{"formula": "amorphous InGaZnO4", "case": "Ga atom (bonded to 4 O; 3.89 Å from the defect) at interstitial H (charge +1; as a hydroxyl; nearest metals Zn at 2.3 Å, Zn at 2.3 Å, Zn at 2.5 Å, In at 2.6 Å and Ga at 2.9 Å)", "xc": "LAK on r2SCAN geometries", "remark": "such values missed their lab check; a learned potential made the glass", "⁷¹Ga C_Q [MHz]": 14.6}